DFT results

TiNbPdZn [P4mm]; r²SCAN; Zn 3d orbital occupancy per atom: 10; zinc 3d band centre (filled states only, Fermi level at zero): -7.38 eV
CaY2Si2 [P4/mbm]; r²SCAN; L* (CIELAB colour): 73; a*: 3; CIELAB yellow-blue coordinate b*: -1; C*: 3
CrNi4Pt7 [P-1]; r²SCAN; electronic density of states N(EF) with SO coupling: 1.01 per eV per atom; cohesive energy Ec including the spin-orbit interaction: 4.94 eV per atom
Nd3O3(PO4) [C2/m]; r²SCAN; energy separation between the two highest valence bands: 0.00 eV